crystal, space group, system, method, remark, top optical phonon [cm⁻¹]
MoPt2Au, P4/mmm, lattice parameters set to MoPt2Cu values, DFT (PBEsol), without LO-TO splitting, 280
Na3AuSe2, R-3c, -, WC, without LO-TO splitting, 246
VPd2Au, P4/mmm, +0.75% [100] uniaxial strain, DFT (r2SCAN), without LO-TO splitting, 272
Fe2Ni3Au, P4/mmm, lattice parameters set to Fe2Ni3Cu values, DFT (PBEsol), without LO-TO splitting, 344